First-principles data

## MgY₂Sn₉ (P4/mmm, no. 123), titanium at the yttrium position, 1 in every 4 substituted
r2SCAN results
substitutional energy: 2.3 eV

## Ca₆Si₂O (P2₁/c, no. 14), titanium at the calcium position (site 1 of 3), 1 in every 24 substituted
PBEsol results
substitutional energy: 1.7 eV

## MoReS₄ (Cm, no. 8), ultrathin sheet, N = 2 layers
r2SCAN+D3(BJ) results
average nearest-neighbor distance: 2.371 Å
distance between the outermost atomic planes: 9.329 Å
average layer spacing d_avg: 6.120 Å

## MgLa₂Si₂ (P4/mbm, no. 127), neutral magnesium vacancy defect, cell size N_atoms = 30
r2SCAN results
density of states within about 0.4 eV of the Fermi energy: 0.447 states/eV per atom

## B₅P₃AsSb (R3m, no. 160), sulfur at the phosphorus position (site 3 of 3), 1 in every 12 substituted
GFN1-xTB (tight binding) results
calculated widest DOS gap near the Fermi level EF: 0.379 eV
calculated energy of the lowest unoccupied state relative to the highest occupied state: 0.000 eV

## ScSbS₃ (P2₁/m, no. 11)
HSE06+D3(BJ) results
cell volume per atom: 22 Å^3/atom

## MgZr₃Pt₂PdAl₂ (Amm2, no. 38), (010)-oriented surface, 18.6 Å slab
PBEsol results
work function Φ: 4.0 eV

## Ta3Mo4Cr (P4/mmm), (110) surface, 8.9 Å film
HSEsol results
calculated energy gap: 0.0 eV

## KHgSe, (001) film, about 7 Å thick (on the ordered crystal's own axes), with Rb for the outermost K
LDA results
ionization potential: 3.1 eV

## CaLaNiCu (Amm2, no. 38), (010)-oriented surface, 3.9 Å slab
HSE06 results
work function Φ: 2.7 eV

## Ga₄Al₃As₇ (R3, no. 146)
rSCAN results
calculated widest DOS gap near the Fermi level EF: 1.650 eV
calculated energy of the lowest unoccupied state relative to the highest occupied state: 1.650 eV

## Nb₂Mo₂CN₃ (P2/m, no. 10), (110)-oriented surface, 7.6 Å slab
HSE06 results
density of states within about 0.2 eV of the Fermi energy: 0.339 states/eV per atom

## AuCu₂Zn (F222, no. 22)
LDA results
density of states within about 0.4 eV of the Fermi energy: 0.295 states/eV per atom

## HgSb₂S₂Cl₂ (C2/m, no. 12)
r2SCAN results
electron band mass: 0.26 m_e

## PtNi₂Ga (I4̄m2, no. 119), (100)-oriented surface, 7.5 Å slab
TASK results
work function Φ: 4.6 eV

## Ag₂CuAl₂ (R3m, no. 160), neutral silver-on-copper antisite, cell size N_atoms = 35
r2SCAN results
mean radial displacement of the defect's first coordination shell (positive outward): 0.061 Å
maximum change in position of a host atom: 0.075 Å